Computed values

At the DFT (r2SCAN) level, Br at the S position (site 2 of 2) in ordered CdS0.75Se0.25 in R-3m (substituted fraction x = 1/12) shows a density of states within about 0.4 eV of the Fermi level of 0.058 states/eV per atom.